First-principles data

r2SCAN+rVV10 run on ordered Mg₀.₅Zn₀.₅Se (P-4m2, No. 115), Zn-site Re, atomically ordered alloy (remark: the spin is unsure) finished: local moment on the Re atom (charge +2, in its PAW sphere) = 0.76 μB, local moment on the Re atom (charge -1, in its PAW sphere) = 3.18 μB